| Formula | Case | Method | Remark | Result |
|---|---|---|---|---|
| amorphous indium gallium oxide with an atomic In:Ga ratio of 1:2 | Ga atom (bonded to 5 O; 3.94 Å from the defect) at an O vacancy holding one H (charge +1; as H on metal; the missing O was bonded to 1 In and 2 Ga; nearest metals Ga at 1.9 Å, In at 2.2 Å, Ga at 2.3 Å, Ga at 3.1 Å and Ga at 3.7 Å) | DFT-r2SCAN | not checked against measurements; a learned potential made the glass; without the cell's charged background, about 0.2 eV higher per unit of positive charge; with the core hole its sign may differ | initial-state Ga 1s core-level binding energy shift relative to the Ga average in the defect-free film 0.17 eV; initial-state Ga 1s core-level binding energy shift relative to the same atom in the defect-free structure 0.05 eV |
| the aqueous cleavage of the Si-Si bond of SiH(SiH3)(OH)-SiH3 (a cluster model of silicon) by NH2O⁻ | 3 further explicit waters, etchant at 1 mol/L, associative path | ωB97M-V/SMD//B3LYP-D4 | this method missed its lab check; the change with temperature is unreliable | Gibbs energy of activation at 80 °C taken as the largest increase from the reactants or any preceding minimum 28.1 kJ mol⁻¹; log10 of the per-bond transition state theory rate in s⁻¹ at 80 °C in 1 M etchant 8.7 |
| Al(CH3CH(CH2)CH3)3* + CuI* → Al(CH3CH(CH2)CH3)3I* + Cu* on Al/Cu-terminated η2-CuAl(001), axes b < c < a | - | harmonic transition-state theory on RPBE//rev-vdW-DF2 | a pose with a barely broken bond is lower; only an estimate, as no saddle converged | common logarithm of the rate constant of the forward reaction in s⁻¹ per site, at 200 °C and unit coverages -0.4; common logarithm of the rate constant of the forward reaction in s⁻¹ per site, at 300 °C and unit coverages 1.8; common logarithm of the rate constant of the forward reaction in s⁻¹ per site, at 400 °C and unit coverages 3.3 |
| the first intermediate in the aqueous cleavage of the Si-O bond of SiH2(GeH3)-OH (a cluster model of SiGe) by HF2⁻ | 3 further explicit waters, etchant at 1 mol/L, associative path; at this point: adduct | ωB97M-V/SMD//B3LYP-D4 | - | bond order (Wiberg) of the Si–O linkage to the departing fragment 0.44; IAO partial charge of the central Si 0.94 e; IAO charge on the leaving O -0.81 e; Wiberg bond index of the newly formed Si–F bond 0.40 |